Simulation summary

Crystal & Space group & Method & Remark & Shortest Cl-Zr distance [Å] & Shortest Zr-Zr distance [Å] \\
\hline
hexagonal ZrCl$_3$ & P6$_3$/mcm & rev-vdW-DF2 & has imaginary modes; open d shells are described poorly without a U & 2.549 & 3.010 \\